Calculated properties

LAK gives MgSb2 [Amm2] (remark: doubtful: it includes the strain energy of another functional's geometry) a formation energy of 0.14 eV per atom. PBEsol predicts that Cd2ZnSeTe2 [Imm2] (+3% biaxial strain in the (100) plane, other dimensions held) (remark: doubtful: the gap is so narrow that the bands may be inverted) has a CBM effective mass of 0.04 m0. PBEsol gives TaW [Cmmm] (+1.5% uniaxial strain along [100]) a near-Fermi-level density of states (DOS, window half-width ≈ 0.2 eV) of 0.717 states/eV per atom, an average Fermi velocity of 6.556 10⁵ m/s, an E_strain of 2.531 meV atom⁻¹ and an axial stress under uniaxial loading (tensile positive) of 3.496 GPa. PBEsol gives LaMnAg2 [P4/mmm] a formation energy of 0.11 eV per atom.